DFT results

## Ni2MnFe (P4/mmm)
GGA-PBEsol results
remark: doubtful: the cell and its end members may not have kept one structure
ΔE_mix vs. P4/mmm NiFe and P4/mmm NiMn: 19.90 meV per atom